{"formula": "CuZnV2O7", "sg": "C2", "xc": "PBE+U", "ΔH_f [eV/atom]": -1.99}
{"formula": "MoPdGe", "sg": "P4/nmm", "xc": "TPSS", "remark": "doubtful: it includes the strain energy of another functional's geometry", "ΔH_f [eV/atom]": -0.11}
{"formula": "Ca2ZrHfO6", "sg": "Fm-3m", "xc": "GGA-PBEsol", "ΔH_f [eV/atom]": -3.27}
{"formula": "Hf2WTiO8", "sg": "Cmmm", "xc": "DFT-LDA", "ΔH_f [eV/atom]": -3.30}
{"formula": "RuCo", "sg": "Pm-3m", "xc": "GGA-PBE", "ΔH_f [eV/atom]": 0.33}
{"formula": "In6CS", "sg": "P-6m2", "xc": "SCAN", "remark": "doubtful: it includes the strain energy of another functional's geometry", "ΔH_f [eV/atom]": 0.39}
{"formula": "GaAl2PAs2", "sg": "P3m1", "xc": "optB88-vdW", "ΔH_f [eV/atom]": -0.54}
{"formula": "CdBeSSe", "sg": "P3m1", "xc": "GGA-PBE", "ΔH_f [eV/atom]": -0.62}
{"formula": "molybdenum monophosphide", "sg": "P6_3/mmc", "xc": "vdW-DF", "remark": "doubtful: it includes the strain energy of another functional's geometry", "ΔH_f [eV/atom]": -0.48}
{"formula": "CsRu2O6", "sg": "Fd-3m", "xc": "TPSS", "remark": "doubtful: it includes the strain energy of another functional's geometry", "ΔH_f [eV/atom]": -1.05}
{"formula": "Ag3Cu2NiSn2", "sg": "Amm2", "xc": "GGA-PBEsol", "ΔH_f [eV/atom]": 0.02}
{"formula": "MgCuP", "sg": "P-62m", "xc": "WC", "remark": "doubtful: it includes the strain energy of another functional's geometry", "ΔH_f [eV/atom]": -0.46}
{"formula": "ordered ZnS0.5Se0.5", "sg": "R-3m", "xc": "DFT-LDA", "ΔH_f [eV/atom]": -0.50}
{"formula": "GePb2C3", "sg": "C2/m", "xc": "optB86b-vdW", "remark": "doubtful: it includes the strain energy of another functional's geometry", "ΔH_f [eV/atom]": 0.98}
{"formula": "Ge2VSbTe5", "sg": "P3m1", "xc": "DFT-LDA", "remark": "doubtful: it includes the strain energy of another functional's geometry", "ΔH_f [eV/atom]": -0.05}
{"formula": "LuScGaAlO6", "sg": "Cm", "xc": "WC", "remark": "doubtful: it includes the strain energy of another functional's geometry", "ΔH_f [eV/atom]": -2.99}